| Crystal | System | Functional | Remark | Result |
|---|---|---|---|---|
| Mo(N(CH3)2)4 adsorbed on Mo(110) precovered with 11.4 H per nm² | 1.75 nm² of surface per periodic cell | r2SCAN+rVV10//rev-vdW-DF2 | the same calculation in rev-vdW-DF2 missed its lab check on clean surfaces; an adsorbed state may be short-lived | change in adsorption energy from the clean surface (positive if weaker) 1.10 eV |
| gas-phase dissociation TeH(OSiMe3) → Te(OSiMe3) + H | - | r2SCAN-D4//ωB97X-D3(BJ) | not checked against measurements | bond dissociation energy at 0 K 2.53 eV |